When C replacing O adjacent to Ga replacing Hf in HZO (space group Pc) (C1-symmetry defect of charge +3 at a 3-fold coordinated oxygen site, polar orthorhombic structure with alternating (001) layers of hafnium and zirconium) is calculated with PBEsol at r²SCAN's lattice (remark: the structure may be metastable in r2SCAN), the mean distance from C to 3 O neighbours (for the defect's C) is 1.421 Å.